r²SCAN+U fit to orders, mean field predicts that rhombohedral zinc ferrite (ZnFe2O4) in No. 160 (transition: Curie) has a mean-field T_C from exchange constants fitted to the energies of magnetic configurations of 541 K. r2SCAN predicts that orthorhombic YMnV2O6 in No. 26 has an average volume per atom of 10.5 A^3/atom.